With rev-vdW-DF2, we obtain for a substitutional Br impurity at the Se site (4-fold site) in BaScCuSe3 (Cmcm, no. 63) (1 out of 18) (remark: doubtful: it includes the strain energy of another functional's geometry) a substitutional energy of 0.47 eV.
Calculations on a substitutional Pd impurity at the In site in Ti2InN MAX phase (1 out of 8) with DFT (PBEsol) yield a substitutional energy of -0.41 eV.